First-principles data

crystal, space group, case, method, average nearest-neighbor distance ⟨d_NN⟩ [Å], extent of the slab's atomic coordinates along the surface normal [Å], minimum atomic pair distance r_min [Å]
CaY₄Rh₅(110) surface, "P4/mmm, no. 123", thickness t = 9.6 Å, r2SCAN, 2.822, 7.517, 2.677